DFT results

GGA-PBEsol gives Y4AgZn (space group P4/mmm) (remark: without LO-TO splitting) a highest zone-center phonon of 145 cm⁻¹. r²SCAN predicts that PtB (space group Cmcm) (on the lattice of NiB) (remark: without LO-TO splitting) has a highest zone-center phonon of 938 cm⁻¹.